First-principles data

TiCu3 [P63/mmc], Li_Cu, site fraction 1/18 / r²SCAN+rVV10 / ΔE_sub 0.45 eV
In2Al4As5Sb [P3m1], Ge substituting for Al (site 2 of 4), 1 in 16 / HSE06 (remark: doubtful: it includes the strain energy of another functional's geometry) / ΔE_sub 1.85 eV